Calculated properties

1. ScAl2B28 (P1): r²SCAN 3d orbital population per Sc atom (occupied states) 1.6, band center ε_3d − E_VBM of occupied Sc states -4.00 eV, 3p orbital population per Al atom (occupied states) 1.3, band center ε_3p − E_VBM of occupied Al states -8.30 eV, 2p orbital population per B atom (occupied states) 2.4, band center ε_2p − E_VBM of occupied B states -5.77 eV
2. LiInHfBr6 (P-31c): r2SCAN+rVV10 average Bader volume of Li 3.8 Å³, average Bader volume of In 30.4 Å³, average Bader volume of Hf 12.6 Å³, average Bader volume of Br 38.7 Å³